* InGa₂PAs₂ (space group P3m1), point defect S_As (next to 1 Ga and 3 In), dopant: S, 25%: DFT (PBE) calculated gap between filled and empty levels 0.000 eV
* ordered Ge₀.₇Si₀.₃ (space group Cm), point defect In_Si (site 3 of 3), 1 out of 9: DFT (PBEsol) calculated gap between filled and empty levels 0.000 eV
* ordered SnS₁.₅Te₀.₅ (space group Ima2), point defect Sb_Sn (next to 4 S and 2 Te), 1 out of 8: DFT (PBE) calculated gap between filled and empty levels 0.000 eV
* cubic magnesium germanide, point defect In_Mg, 1 out of 16: LDA (VWN) calculated gap between filled and empty levels 0.000 eV
* Ge₅Si (space group R3), point defect As_Si (site 2 of 2), 1 out of 4: RPBE calculated gap between filled and empty levels 0.000 eV
* BiSb₃Se₃Te₃ (space group Cm), neutral point defect V_Se (site 2 of 3), 30 atoms per supercell: PBE+D3(BJ) calculated gap between filled and empty levels 0.067 eV
* ordered InP₀.₂₅As₀.₇₅ (space group Amm2): PBE+D3 calculated gap between filled and empty levels 0.000 eV
* ordered Si₀.₅Ge₀.₅ (space group P3̄m1), point defect As_Ge (site 2 of 3), 1 out of 24: HSEsol (remark: doubtful: the step to a band edge, which was taken from another method's bands, may not hold here) calculated gap between filled and empty levels 0.000 eV